Simulation summary

HSE06 gives TaZrSi [No. 129] a V/N of 18 Å3/atom.